Computed values

Calculations on a Zn$_{Cu}$ center (site 2 of 2) in Cu$_{3}$SbTe$_{4}$ in I$\bar{4}$2m, #121 (1 of 12 replaced) with r2SCAN+SOC (remark: doubtful: it includes the strain energy of another functional's geometry) yield a substitutional energy of -0.48 eV.
Calculations on a neutral Co antisite on the Zn site (Co_Zn) in Co1 O4 Sn1 Zn1 in Imma (28 atoms/cell) with r²SCAN yield a D(E) averaged from about 0.4 eV below to about 0.4 eV above E$_{F}$ of 0.082 states/eV per atom, a spin polarisation near the Fermi level of -94.21 %, a total spin moment per cell of 15 Bohr magnetons and a maximum local spin moment of 2.629 Bohr magnetons.
With r²SCAN, we obtain for W2CoPt5 in Amm2 a Pt–neighbour distance averaged over the 12 closest atoms of 2.760 Å.
Calculations on the Au-Ag-Cu-In compound AuAgCuIn$_{3}$ in C2/m, #12 with HSE yield a D(E) averaged from about 0.4 eV below to about 0.4 eV above E$_{F}$ of 0.281 states/eV per atom.
With SevenNet-0 (machine-learned potential), we obtain for a neutral O interstitial in CsAgO in I4/mmm (36-atom cell, from the pure elements) a formation enthalpy of 0.08 eV.
Calculations on the (100) surface of CdGe2O5 in P-1 (9.7 Å film) with rVV10 yield a calculated direct gap E$_{g}$,dir of 1.675 eV.
Calculations on a Cu$_{Rh}$ center (site 2 of 2) in hafnium rhodium antimonide HfRh$_{6}$Sb in P4/mmm, #123 (1 of 24 replaced) with r²SCAN yield a lattice parameter along the a axis of 5.524 Å, a length of lattice vector c of 3.940 Å, an average bond length at the dopant site (12 nearest neighbors) of 2.765 Å and a lattice volume change on a per-atom basis of -0.254 %.
With r²SCAN, we obtain for the Ca-Pt-Pd-Ni compound Ca$_{3}$PtPd$_{2}$Ni$_{6}$ in C2/m, #12 a D(E) averaged from about 0.4 eV below to about 0.4 eV above E$_{F}$ of 0.743 states/eV per atom, a spin polarisation near the Fermi level of -46.53 % and a maximum local spin moment of 0.509 Bohr magnetons.
Calculations on an Al$_{Pt}$ center in Pt-In compound PtIn$_{2}$ in Fm$\bar{3}$m, #225 (1 of 8 replaced) with TM yield a D(E) averaged from about 0.4 eV below to about 0.4 eV above E$_{F}$ of 0.376 states/eV per atom.
Calculations on the indium gallium aluminum nitride In$_{3}$GaAl$_{3}$N$_{7}$ in Cm, #8 with r²SCAN yield a lattice parameter along the a axis of 14.40 Å, a unit-cell edge length b of 3.277 Å and a length of lattice vector c of 8.033 Å.
Calculations on an O$_{i}$ (q = 0) center in Mg-Rh compound Mg$_{2}$Rh in Cmcm, #63 (36-atom cell, Mg-rich growth conditions) with SevenNet-l3i5 (machine-learned potential) yield a formation enthalpy of -2.38 eV.
Calculations on a C$_{N}$ center (next to 1 Nb, 3 Ta and 2 V) in tantalum niobium vanadium nitride Ta$_{2}$NbVN$_{4}$ in Pmm2, #25 (1 of 16 replaced) with r²SCAN yield a lattice parameter along the a axis of 2.910 Å, a unit-cell edge length b of 5.645 Å, a length of lattice vector c of 5.029 Å, an average bond length at the dopant site (6 nearest neighbors) of 2.188 Å and a lattice volume change on a per-atom basis of 0.354 %.